With r2SCAN+rVV10, we obtain for amorphous Nb27Te73 oxide (remark: a learned potential made the glass) a harmonic specific heat at 100 K of 0.186 J/(g K), a harmonic specific heat at 150 K of 0.263 J/(g K), a harmonic specific heat at 200 K of 0.321 J/(g K), a harmonic specific heat at 250 K of 0.364 J/(g K), a harmonic specific heat at 300 K of 0.395 J/(g K) and a harmonic specific heat at 400 K of 0.436 J/(g K).
Calculations on melt-quenched amorphous Ni0.6W0.09Si0.09N0.22 with DFT (r2SCAN) (remark: a learned potential made the glass) yield a harmonic specific heat at 500 K of 0.406 J/(g K) and a harmonic specific heat at 600 K of 0.414 J/(g K).
Calculations on Fe67P18B15 glass with DFT (r2SCAN) (remark: a learned potential made the glass) yield a harmonic specific heat at 500 K of 0.527 J/(g K) and a harmonic specific heat at 600 K of 0.537 J/(g K).
With r2SCAN+rVV10, we obtain for melt-quenched amorphous Ta0.35Te0.65O2.175 (remark: a learned potential made the glass) a harmonic specific heat at 100 K of 0.157 J/(g K), a harmonic specific heat at 150 K of 0.222 J/(g K), a harmonic specific heat at 200 K of 0.271 J/(g K), a harmonic specific heat at 250 K of 0.308 J/(g K), a harmonic specific heat at 300 K of 0.335 J/(g K) and a harmonic specific heat at 400 K of 0.371 J/(g K).
Calculations on melt-quenched amorphous Al0.72Ta0.28O1.78 with r2SCAN+rVV10 (remark: a learned potential made the glass) yield a harmonic specific heat at 100 K of 0.165 J/(g K), a harmonic specific heat at 150 K of 0.265 J/(g K), a harmonic specific heat at 200 K of 0.351 J/(g K), a harmonic specific heat at 250 K of 0.420 J/(g K), a harmonic specific heat at 300 K of 0.475 J/(g K) and a harmonic specific heat at 400 K of 0.550 J/(g K).
With r2SCAN+rVV10, we obtain for melt-quenched amorphous Si0.68P0.17Al0.15O2.01 (remark: a learned potential made the glass; the cells have voids) a harmonic specific heat at 500 K of 0.969 J/(g K) and a harmonic specific heat at 600 K of 1.03 J/(g K).
With r2SCAN+rVV10, we obtain for amorphous As22Te49S29 (remark: a learned potential made the glass) a harmonic specific heat at 100 K of 0.202 J/(g K), a harmonic specific heat at 150 K of 0.235 J/(g K), a harmonic specific heat at 200 K of 0.252 J/(g K), a harmonic specific heat at 250 K of 0.262 J/(g K), a harmonic specific heat at 300 K of 0.268 J/(g K) and a harmonic specific heat at 400 K of 0.274 J/(g K).
Calculations on a-Ni0.5Ti0.28B0.22 with DFT (r2SCAN) (remark: a learned potential made the glass) yield a harmonic specific heat at 100 K of 0.240 J/(g K), a harmonic specific heat at 150 K of 0.342 J/(g K), a harmonic specific heat at 200 K of 0.405 J/(g K), a harmonic specific heat at 250 K of 0.444 J/(g K), a harmonic specific heat at 300 K of 0.471 J/(g K) and a harmonic specific heat at 400 K of 0.502 J/(g K).
With r2SCAN+rVV10, we obtain for melt-quenched amorphous Hf0.51Sr0.3Zr0.19O1.7 (remark: a learned potential made the glass) a harmonic specific heat at 500 K of 0.377 J/(g K) and a harmonic specific heat at 600 K of 0.388 J/(g K).
With r2SCAN+rVV10, we obtain for melt-quenched amorphous Ge0.23Sb0.29Se0.24S0.24 (remark: a learned potential made the glass) a harmonic specific heat at 500 K of 0.310 J/(g K) and a harmonic specific heat at 600 K of 0.312 J/(g K).
With r2SCAN+rVV10, we obtain for melt-quenched amorphous Si0.43La0.24Nb0.19Al0.14O1.905 (remark: a learned potential made the glass) a harmonic specific heat at 100 K of 0.207 J/(g K), a harmonic specific heat at 150 K of 0.309 J/(g K), a harmonic specific heat at 200 K of 0.390 J/(g K), a harmonic specific heat at 250 K of 0.455 J/(g K), a harmonic specific heat at 300 K of 0.506 J/(g K) and a harmonic specific heat at 400 K of 0.579 J/(g K).
With r2SCAN+rVV10, we obtain for amorphous Ta31Hf28Ti21Ge20 oxide (remark: a learned potential made the glass) a harmonic specific heat at 100 K of 0.145 J/(g K), a harmonic specific heat at 150 K of 0.216 J/(g K), a harmonic specific heat at 200 K of 0.272 J/(g K), a harmonic specific heat at 250 K of 0.315 J/(g K), a harmonic specific heat at 300 K of 0.348 J/(g K) and a harmonic specific heat at 400 K of 0.391 J/(g K).
With r2SCAN+rVV10, we obtain for melt-quenched amorphous Al0.47Si0.35Ti0.11Ba0.07O1.695 (remark: a learned potential made the glass) a harmonic specific heat at 100 K of 0.238 J/(g K), a harmonic specific heat at 150 K of 0.377 J/(g K), a harmonic specific heat at 200 K of 0.494 J/(g K), a harmonic specific heat at 250 K of 0.590 J/(g K), a harmonic specific heat at 300 K of 0.668 J/(g K) and a harmonic specific heat at 400 K of 0.781 J/(g K).
With DFT (r2SCAN), we obtain for a-Co0.63Nb0.2Ta0.1Fe0.07 (remark: a learned potential made the glass; some cells are partly ordered) a harmonic specific heat at 100 K of 0.192 J/(g K), a harmonic specific heat at 150 K of 0.249 J/(g K), a harmonic specific heat at 200 K of 0.276 J/(g K), a harmonic specific heat at 250 K of 0.291 J/(g K), a harmonic specific heat at 300 K of 0.299 J/(g K) and a harmonic specific heat at 400 K of 0.308 J/(g K).
Calculations on melt-quenched amorphous La0.63Ti0.37O1.685 with r2SCAN+rVV10 (remark: a learned potential made the glass) yield a harmonic specific heat at 500 K of 0.462 J/(g K) and a harmonic specific heat at 600 K of 0.474 J/(g K).
Calculations on melt-quenched amorphous Al0.65Ti0.19La0.16O1.595 with r2SCAN+rVV10 (remark: a learned potential made the glass) yield a harmonic specific heat at 100 K of 0.207 J/(g K), a harmonic specific heat at 150 K of 0.336 J/(g K), a harmonic specific heat at 200 K of 0.444 J/(g K), a harmonic specific heat at 250 K of 0.531 J/(g K), a harmonic specific heat at 300 K of 0.599 J/(g K) and a harmonic specific heat at 400 K of 0.689 J/(g K).